Calculations on MoVTe₄ [P3̄m1] (+1% biaxial strain in the (0001) plane) with SCAN+rVV10 yield a net moment of 0.2 μB per atom.
Calculations on gamma-elemental iron (-1.5% uniaxial strain along [110], other dimensions held) with AM05 yield a net moment of 1.2 μB per atom. Experiment gives Fe (fcc, Fm-3m) a saturation moment per atom of 2.5 μB (film, metastable fcc, epitaxial, high-spin, lattice constant 3.65 A).
With DFT (r2SCAN), we obtain for Co2PtNi3 [R-3m] a net moment of 1.1 μB per atom.
With WC, we obtain for MnFeCoNi₉ [P4mm] a net moment of 1.1 μB per atom.
Calculations on Ti₃Si [Fm3̄m] with DFT (r2SCAN) yield a net moment of 0.5 μB per atom.
With DFT-PBEsol, we obtain for Ta₂Co₇ [C2/m] (on the lattice of Hf2Co7) a net moment of 0.7 μB per atom.
Calculations on Co₄Al₃Ni₃ [P3m1] with DFT-PBEsol yield a net moment of 0.7 μB per atom.
With r²SCAN+D3(BJ), we obtain for V2Sn2S3Se5 [P3m1] (spins ferromagnetic) a net moment of 0.2 μB per atom.
Calculations on Rb2MoWCl12 [R-3m] (+1.5% biaxial strain in the (0001) plane) with DFT-PBEsol yield a net moment of 0.1 μB per atom.
With AM05+U, we obtain for Li₂SrCrO₄ [I4̄2m] a net moment of 0.2 μB per atom.
With DFT (r2SCAN), we obtain for FeRu3 [I4/mmm] a net moment of 0.0 μB per atom.
Calculations on CoCu2 [P-3m1] (+1.5% biaxial strain in the (0001) plane) with DFT (LDA) yield a net moment of 0.5 μB per atom.
Calculations on Zr2Ti2CrN5 [Cm] (spins up-up-down) with DFT (r2SCAN) yield a net moment of 0.1 μB per atom.
Calculations on Fe3Si [Fm-3m] with DFT (r2SCAN) yield a net moment of 1.7 μB per atom. As measured, it has a saturation moment per atom of 1.15 μB (D0_3, polycrystal, 300 K, MPMS magnetometry).
Calculations on NiAgPt5 [R3m] with r²SCAN+rVV10 yield a net moment of 0.2 μB per atom.
With AK13, we obtain for Ag₂CoSnS₄ [I4̄] a net moment of 0.0 μB per atom.
With rev-vdW-DF2, we obtain for MnAsS₄ [C2/m] (spins up-up-down) a net moment of 0.1 μB per atom.
Calculations on LiHoO₂ [R3̄m] with PBEsol+SOC yield a net moment of 1.0 μB per atom.
With DFT (r2SCAN), we obtain for pyrochlore Y₂V₂O₇ a net moment of 0.2 μB per atom.
Calculations on TiCo₂Ge [P4₂/mmc] with r²SCAN+rVV10 yield a net moment of 0.5 μB per atom. In experiments on TiCo2Ge (L2_1, Fm-3m), the saturation moment per atom is 0.485 μB.
With r²SCAN-L, we obtain for CrFeSe2F2 [Pm] a net moment of 1.0 μB per atom.
With DFT (LDA), we obtain for MgMn2Cl6 [C2/m] (remark: not the ground state) a net moment of 1.1 μB per atom.
Calculations on Fe7Co9 [I4/mmm] with DFT (r2SCAN) yield a net moment of 0.6 μB per atom.
With DFT (r2SCAN), we obtain for RuFeIr₆ [P4/mmm] a net moment of 0.0 μB per atom.